DFT results

monoclinic Ga6AlAs4Sb3 (space group Cm, no. 8), neutral Ga_As (site 1 of 4), 42-atom cell by DFT-PBEsol (remark: doubtful: the moment doesn't fit the electron count, so bands are partly filled on this k-mesh) => total magnetic moment per cell 0.743 Bohr magnetons, largest atomic spin magnetic moment 0.071 Bohr magnetons
tetragonal Ag4Cl3Br (space group I-42m, no. 121), S_Cl (site 2 of 2), 1 in 12 by DFT-HSE06 (remark: doubtful) => total magnetic moment per cell 1 Bohr magnetons, largest atomic spin magnetic moment 0.352 Bohr magnetons